First-principles data

Compound; Space group; System; Method; Mean interatomic distance between rhodium and its 13 nearest neighbouring atoms [Å]
orthorhombic RhIrV2; Cmmm, #65; m/n superlattice, m = 2, n = 2; DFT (r2SCAN); 2.722